Computed values

wurtzite gallium mononitride, N-on-Ga antisite (N_Ga), charge +1, spin 1/2, about C3v symmetry, nucleus: Ga with 4 N at 1.91 to 2.04 Å, 2.91 Å from the atom with the most spin, mean of 3 alike
functional: DFT-HSE06
remark: the isotropic part lacks core polarization
principal ⁶⁹Ga hyperfine value (smallest in size): 51.9 MHz
principal ⁶⁹Ga hyperfine value (middle in size): 52.6 MHz
principal ⁶⁹Ga hyperfine value (largest in size): 77.8 MHz

the reaction HF* → F* + H* on Mo(110) precovered with 10.7 F per nm², 1.12 nm² cell
functional: harmonic transition-state theory on RPBE//rev-vdW-DF2
remark: the layer has a lower arrangement that the search missed; the layer rearranges into a higher form than its reference, and a lower one may exist; any barrier to entering the layer is left out
log10 of the reaction probability per collision from the gas (300 °C, if the layer doesn't block it): -5.2

NiAl (nickel monoaluminide) in Pm-3m, [001] step on the (110) surface, unreconstructed, one layer high, from the vicinal (210) surface with terraces 6.1 Å wide, second lowest-energy edge termination in PBEsol at midway chemical potentials, whose least coordinated atom is Ni with 8 neighbours, with 0.5 fewer Al atoms per period than the crystal and its terraces would have, for the Al atom with 13 neighbours within 2.98 Å
functional: DFT-PBEsol
outward displacement from the bulk site (normal to the vicinal surface): 0.01 Å
mean change in its bond lengths from the bulk: -0.4 %

isolated neutral Li–Co diatomic system, lowest electronic state found, relative to the separate atoms
functional: scalar-relativistic Hartree-Fock
remark: not checked against measurements
interaction energy (0.7 Å apart): 65.64 eV
interaction energy (0.8 Å apart): 40.26 eV
interaction energy (0.9 Å apart): 25.44 eV
interaction energy (1 Å apart): 16.79 eV
interaction energy (1.1 Å apart): 11.72 eV
interaction energy (1.2 Å apart): 8.670 eV